monoclinic Bi2LaO9Sc3 in #8
functional: SevenNet-0+D3(BJ) (machine-learned potential)
formation energy: -2.76 eV/atom

monoclinic Fe4Ta4TiV3 in #10
functional: DFT (r2SCAN)
formation energy: -0.05 eV/atom

monoclinic F4GeSi3Sr4 in #6
functional: AM05
remark: doubtful: it includes the strain energy of another functional's geometry
formation energy: -2.09 eV/atom

hexagonal AlIn2La6 in #189
functional: r2SCAN+SOC
formation energy: -0.41 eV/atom

trigonal AsI6MnTl in #149
functional: DFT (PBEsol)
formation energy: -0.52 eV/atom

monoclinic GaGeNi4Sr2 in #11
functional: DFT (r2SCAN)
formation energy: -0.39 eV/atom

rhombohedral CdSe8Zn3 in #148
functional: DFT-LDA
formation energy: -0.33 eV/atom

monoclinic Co2FeMnNi6 in #11
functional: DFT (r2SCAN)
formation energy: -0.09 eV/atom

tetragonal Ba4ClSbTe2 in #139
functional: DFT (r2SCAN)
formation energy: -2.01 eV/atom

hexagonal Bi2FeHf3Zr3 in #189
functional: PET-OMat-S (machine-learned potential)
formation energy: -0.29 eV/atom

hexagonal AsC2SnTa4 in #187
functional: PET-MAD-S 1.6 (machine-learned potential)
formation energy: -0.58 eV/atom

K2PtI3Br in Amm2
functional: DFT (PBEsol)
formation energy: -1.09 eV/atom